{"compound": "aqueous [CdCl2(OH)(H2O)2]⁻", "system": "trigonal bipyramidal, singlet", "method": "B3LYP-D4/C-PCM with no outer waters", "cadmium–chlorine bond length [Å]": 2.510, "length of the Cd–O(H) bond [Å]": 2.155, "min. Cd–water bond length [Å]": 2.532, "longest Cd–OH2 bond length [Å]": 2.553}